Simulation summary

Crystal; Symmetry; System; Method; Remark; Energy of formation [eV per atom]
rhombohedral ordered Sn0.5Ge0.3Si0.2; R3m; -; PBE; doubtful: it includes the strain energy of another functional's geometry; 0.1
monoclinic PdNiGe2 (palladium nickel germanide); P21/m; -; rev-vdW-DF2; doubtful: it includes the strain energy of another functional's geometry; -0.4
orthorhombic CoPtSi2 (cobalt platinum silicide); Pmc21; -; LDA; doubtful: it includes the strain energy of another functional's geometry; -0.7
Al2PSb; Cm; -; MACE-MPA-0 (machine-learned potential); -; -0.3
tetragonal Tl3SiF7; P4/mbm; -; PBEsol; -; -2.5
Ga8Te3Se3S2; Pm; -; LDA; doubtful: it includes the strain energy of another functional's geometry; -0.5
monoclinic ordered Sn0.25Si0.75O2; C2/m; -; PBEsol; -; -2.4
orthorhombic ordered Hf0.6Zr0.4N; Immm; -; revTPSS; doubtful: it includes the strain energy of another functional's geometry; -1.9
trigonal CaPb3I8 (calcium lead iodide); P-3m1; 2D sheet, 1 layer; PBE+D3(BJ); -; -1.1
cubic Pb3SiGe4; P-43m; -; PET-OMat-S (machine-learned potential); -; 0.2
orthorhombic Cd2Zn2Se3S; Fmm2; -; PBEsol; -; -0.6
rhombohedral Cs2TiCl3Br3; R3m; -; r²SCAN+rVV10; -; -2.1